We ran r2SCAN + spin-orbit coupling on conduction-band electrons in Ag2Al2TeS3 (space group C2) and found that its 900 K Seebeck coefficient when doped to 1e+18 carriers per cubic centimeter is -454 μV/K, its 900 K Seebeck coefficient when doped to 1e+19 carriers per cubic centimeter is -260 μV/K and its 900 K Seebeck coefficient when doped to 1e+20 carriers per cubic centimeter is -102 μV/K. We ran r2SCAN + spin-orbit coupling on conduction-band electrons in InSbSe3 (space group Cmc21) (remark: The undoped crystal's own electrons and holes change the coefficient by 10 μV/K or more up to 10¹⁸ per cm³ at 600 K and up to 10¹⁹ at 900 K, and the second set's often at heavier doping and lower temperature too. Those values hang on the gap, and on giving electrons and holes the same relaxation time. r2SCAN usually makes a gap too narrow. HSE06 gives these bands a gap of 0.58 eV) and found that its 900 K Seebeck coefficient when doped to 1e+18 carriers per cubic centimeter is -73 μV/K, its 900 K Seebeck coefficient when doped to 1e+19 carriers per cubic centimeter is -244 μV/K, its 900 K Seebeck coefficient when doped to 1e+20 carriers per cubic centimeter is -194 μV/K and its 900 K Seebeck coefficient when doped to 1e+21 carriers per cubic centimeter is -107 μV/K. When holes in HoPtSb (space group F-43m) is calculated with HSE06, the 900 K Seebeck coefficient when doped to 1e+18 carriers per cubic centimeter is 401 μV/K, the 900 K Seebeck coefficient when doped to 1e+19 carriers per cubic centimeter is 386 μV/K, the 900 K Seebeck coefficient when doped to 1e+20 carriers per cubic centimeter is 201 μV/K and the 900 K Seebeck coefficient when doped to 1e+21 carriers per cubic centimeter is 69 μV/K. We ran HSE06 + spin-orbit coupling on holes in SnTeSe4 (space group C2/m) and found that its 900 K Seebeck coefficient when doped to 1e+18 carriers per cubic centimeter is -44 μV/K, its 900 K Seebeck coefficient when doped to 1e+19 carriers per cubic centimeter is 215 μV/K, its 900 K Seebeck coefficient when doped to 1e+20 carriers per cubic centimeter is 284 μV/K and its 900 K Seebeck coefficient when doped to 1e+21 carriers per cubic centimeter is 122 μV/K. When holes in Y4N2SeS2 (space group C2/m) is calculated with r2SCAN + spin-orbit coupling, the 900 K Seebeck coefficient when doped to 1e+18 carriers per cubic centimeter is 644 μV/K, the 900 K Seebeck coefficient when doped to 1e+19 carriers per cubic centimeter is 447 μV/K, the 900 K Seebeck coefficient when doped to 1e+20 carriers per cubic centimeter is 253 μV/K and the 900 K Seebeck coefficient when doped to 1e+21 carriers per cubic centimeter is 84 μV/K. When electrons in BaSb (space group P-62m) is calculated with r2SCAN + spin-orbit coupling (remark: The undoped crystal's own electrons and holes change the coefficient by 10 μV/K or more up to 10¹⁹ per cm³ at 600 K and up to 10¹⁹ at 900 K, and the second set's often at heavier doping and lower temperature too. Those values hang on the gap, and on giving electrons and holes the same relaxation time. r2SCAN usually makes a gap too narrow. HSE06 gives these bands a gap of 0.51 eV), the 900 K Seebeck coefficient when doped to 1e+18 carriers per cubic centimeter is -244 μV/K, the 900 K Seebeck coefficient when doped to 1e+19 carriers per cubic centimeter is -279 μV/K, the 900 K Seebeck coefficient when doped to 1e+20 carriers per cubic centimeter is -240 μV/K and the 900 K Seebeck coefficient when doped to 1e+21 carriers per cubic centimeter is -95 μV/K. We ran r2SCAN + spin-orbit coupling on electrons in LiMgAuSn (space group F-43m) (remark: The undoped crystal's own electrons and holes change the coefficient by 10 μV/K or more up to 10²¹ per cm³ at 300 K, up to 10²¹ at 600 K and up to 10²¹ at 900 K, and the second set's often at heavier doping and lower temperature too. Those values hang on the overlap, and on giving electrons and holes the same relaxation time. r2SCAN can close a real gap. HSE06 gives these bands no gap) and found that its 900 K Seebeck coefficient when doped to 1e+18 carriers per cubic centimeter is -2 μV/K, its 900 K Seebeck coefficient when doped to 1e+19 carriers per cubic centimeter is -3 μV/K, its 900 K Seebeck coefficient when doped to 1e+20 carriers per cubic centimeter is -3 μV/K and its 900 K Seebeck coefficient when doped to 1e+21 carriers per cubic centimeter is -12 μV/K. We ran HSE06 + spin-orbit coupling on electrons in SrHgO2 (space group R-3m) and found that its 900 K Seebeck coefficient when doped to 1e+18 carriers per cubic centimeter is -758 μV/K, its 900 K Seebeck coefficient when doped to 1e+19 carriers per cubic centimeter is -559 μV/K, its 900 K Seebeck coefficient when doped to 1e+20 carriers per cubic centimeter is -362 μV/K and its 900 K Seebeck coefficient when doped to 1e+21 carriers per cubic centimeter is -174 μV/K. When holes in antifluorite Rb2Se (space group Fm-3m) is calculated with HSE06 + spin-orbit coupling (remark: The holes are so heavy that they may hop rather than move in bands, which the calculation assumes), the 900 K Seebeck coefficient when doped to 1e+18 carriers per cubic centimeter is 856 μV/K, the 900 K Seebeck coefficient when doped to 1e+19 carriers per cubic centimeter is 658 μV/K, the 900 K Seebeck coefficient when doped to 1e+20 carriers per cubic centimeter is 460 μV/K and the 900 K Seebeck coefficient when doped to 1e+21 carriers per cubic centimeter is 262 μV/K. When holes in β-zinc molybdate is calculated with HSE06 + spin-orbit coupling, the 900 K Seebeck coefficient when doped to 1e+18 carriers per cubic centimeter is 844 μV/K, the 900 K Seebeck coefficient when doped to 1e+19 carriers per cubic centimeter is 646 μV/K, the 900 K Seebeck coefficient when doped to 1e+20 carriers per cubic centimeter is 448 μV/K and the 900 K Seebeck coefficient when doped to 1e+21 carriers per cubic centimeter is 250 μV/K. When conduction-band electrons in LaIrGe3 (space group I4mm) is calculated with r2SCAN + spin-orbit coupling (remark: The undoped crystal's own electrons and holes change the coefficient by 10 μV/K or more up to 10²¹ per cm³ at 300 K, up to 10²¹ at 600 K and up to 10²¹ at 900 K, and the second set's often at heavier doping and lower temperature too. Those values, of which some even have their sign reversed, hang on the overlap, and on giving electrons and holes the same relaxation time. HSE06 gives these bands no gap), the 900 K Seebeck coefficient when doped to 1e+18 carriers per cubic centimeter is 4 μV/K, the 900 K Seebeck coefficient when doped to 1e+19 carriers per cubic centimeter is 4 μV/K, the 900 K Seebeck coefficient when doped to 1e+20 carriers per cubic centimeter is 4 μV/K and the 900 K Seebeck coefficient when doped to 1e+21 carriers per cubic centimeter is 2 μV/K. When conduction-band electrons in LiNbO2 (lithium niobite) (space group R3m) is calculated with HSE06 + spin-orbit coupling, the 900 K Seebeck coefficient when doped to 1e+18 carriers per cubic centimeter is -859 μV/K, the 900 K Seebeck coefficient when doped to 1e+19 carriers per cubic centimeter is -661 μV/K, the 900 K Seebeck coefficient when doped to 1e+20 carriers per cubic centimeter is -463 μV/K and the 900 K Seebeck coefficient when doped to 1e+21 carriers per cubic centimeter is -266 μV/K. When conduction-band electrons in PrRhGe3 (space group I4mm) is calculated with HSE06, the 900 K Seebeck coefficient when doped to 1e+18 carriers per cubic centimeter is 0 μV/K, the 900 K Seebeck coefficient when doped to 1e+19 carriers per cubic centimeter is 0 μV/K, the 900 K Seebeck coefficient when doped to 1e+20 carriers per cubic centimeter is 0 μV/K and the 900 K Seebeck coefficient when doped to 1e+21 carriers per cubic centimeter is -1 μV/K. We ran r2SCAN + spin-orbit coupling on holes in CrW3O12 (space group P1) and found that its 900 K Seebeck coefficient when doped to 1e+18 carriers per cubic centimeter is 864 μV/K, its 900 K Seebeck coefficient when doped to 1e+19 carriers per cubic centimeter is 666 μV/K, its 900 K Seebeck coefficient when doped to 1e+20 carriers per cubic centimeter is 468 μV/K and its 900 K Seebeck coefficient when doped to 1e+21 carriers per cubic centimeter is 271 μV/K. When holes in Ba2GeSe4 (space group P21/m) is calculated with HSE06 + spin-orbit coupling, the 900 K Seebeck coefficient when doped to 1e+18 carriers per cubic centimeter is 646 μV/K, the 900 K Seebeck coefficient when doped to 1e+19 carriers per cubic centimeter is 448 μV/K, the 900 K Seebeck coefficient when doped to 1e+20 carriers per cubic centimeter is 255 μV/K and the 900 K Seebeck coefficient when doped to 1e+21 carriers per cubic centimeter is 91 μV/K. We ran r2SCAN + spin-orbit coupling on holes in CaZnTi2O6 (space group C2/c) and found that its 900 K Seebeck coefficient when doped to 1e+18 carriers per cubic centimeter is 809 μV/K, its 900 K Seebeck coefficient when doped to 1e+19 carriers per cubic centimeter is 610 μV/K, its 900 K Seebeck coefficient when doped to 1e+20 carriers per cubic centimeter is 413 μV/K and its 900 K Seebeck coefficient when doped to 1e+21 carriers per cubic centimeter is 219 μV/K.